First-principles data

We ran scalar-relativistic Hartree-Fock on a two-atom system of uncharged Ti and Hg in free space (lowest electronic state found, head-on collision, by centre-of-mass energy) (remark: not checked against measurements) and found that its minimum internuclear distance at a collision energy of 3 eV is 2.182 Å, its minimum internuclear distance at a collision energy of 10 eV is 1.796 Å, its minimum internuclear distance at a collision energy of 30 eV is 1.464 Å, its minimum internuclear distance at a collision energy of 100 eV is 1.134 Å, its minimum internuclear distance at a collision energy of 300 eV is 0.880 Å and its minimum internuclear distance at a collision energy of 1000 eV is 0.647 Å.

When a two-atom system of uncharged Si and Y in free space (lowest electronic state found, head-on collision, by centre-of-mass energy) is calculated with scalar-relativistic MP2 (remark: not checked against measurements; less sure, as one determinant describes the pair poorly), the minimum internuclear distance at a collision energy of 3 eV is 1.773 Å and the minimum internuclear distance at a collision energy of 10 eV is 1.558 Å.

When a two-atom system of uncharged He and S in free space (lowest electronic state found, head-on collision, by centre-of-mass energy) is calculated with scalar-relativistic CCSD(T) (remark: not checked against measurements), the minimum internuclear distance at a collision energy of 1 eV is 1.847 Å, the minimum internuclear distance at a collision energy of 3 eV is 1.215 Å, the minimum internuclear distance at a collision energy of 10 eV is 0.930 Å, the minimum internuclear distance at a collision energy of 30 eV is 0.730 Å, the minimum internuclear distance at a collision energy of 100 eV is 0.523 Å and the minimum internuclear distance at a collision energy of 300 eV is 0.3395 Å.

When a two-atom system of uncharged Ne and Tl in free space (lowest electronic state found, head-on collision, by centre-of-mass energy) is calculated with scalar-relativistic r²SCAN (remark: not checked against measurements), the minimum internuclear distance at a collision energy of 300 eV is 0.765 Å, the minimum internuclear distance at a collision energy of 1000 eV is 0.537 Å and the minimum internuclear distance at a collision energy of 3000 eV is 0.3664 Å.